Ni_Si at the (114)[1-10] symmetric tilt grain boundary in C11b WSi2, solute concentration at the boundary of 1 atom/0.82 nm² by DFT (r2SCAN) (remark: not checked against measurements) -> lowest segregation energy, referenced to a substitutional site in bulk WSi2 (negative values favour segregation) -1.98 eV